* Ga₃Al₁₀O₁₇ in R3̄m, rhombohedral: r²SCAN (remark: the magnetic order is undecided) net magnetic moment 0.03 μB per atom